We ran RPBE//rev-vdW-DF2 on SiH3CH2CHCH2 adsorbed on Si-terminated NiSi2(111) (remark: the same calculation in rev-vdW-DF2 missed its lab check) and found that its surface binding energy of the adsorbate, Eb (negative if bound) is -0.25 eV and its E_form (ref. CH4(g), SiH4(g), H2(g)) is 3.12 eV.
We ran rev-vdW-DF2 on Mo(N(CH3)2)4 adsorbed on Mo(110) precovered with 11.4 H per nm² (lateral cell area: 1.75 nm²) and found that its net charge of the adsorbed species by Bader analysis is -0.31 e, its work function shift upon adsorption is -1.39 eV and its highest adsorbate normal-mode frequency (harmonic approximation) is 3111 cm⁻¹.
When monoclinic P21/c Hf0.5Zr0.5O2 doped with 6.25% Ge on the cation sites (+1% biaxial strain relative to the polar phase's (111) plane, lowest-energy orientation for this phase, one Hf15Zr15Ge2O64 SQS cell) is calculated with r2SCAN+rVV10 (remark: the monoclinic phase is strongly distorted), the effective coordination number around Ge is 5.1, the average length of bonds to Ge is 1.900 Å, the effective coordination number around Hf is 6.1, the average length of bonds to Hf is 2.115 Å, the effective coordination number around Zr is 6.0 and the average length of bonds to Zr is 2.118 Å.
We ran r2SCAN+rVV10 on the reaction C2H2N3* + H* → triazole at a full inhibitor layer of 1,2,4-triazole (bound by triazole + OH* → C2H2N3* + H2O; 2.7 per nm²) on amorphous Al2O3 with 7.2 OH per nm² (1.11 nm² cell) (remark: one patch of a glass that a learned potential made; the slab has a lower form) and found that its qB(reacting O, TS) from Bader charge analysis is -1.58 e and its qB(reacting H, TS) from Bader charge analysis is 0.56 e.